A15 niobium-germanium, (111) biaxial strain, ε = -1% | MS2 (remark: doubtful: the cells may differ in a second way, such as a distortion that only some of them made, so their differences needn't come from the stated change) | density of states within about 0.2 eV of the Fermi energy: 1.291 states/eV per atom